crystal, space group, functional, remark, mixing energy relative to ZnN and GaN in the F-43m structure [meV atom⁻¹]
tetragonal Ga1 N2 Zn1, P-4m2, PET-OMAD-S (machine-learned potential), doubtful: the cell and its end members may not have kept one structure, 22.25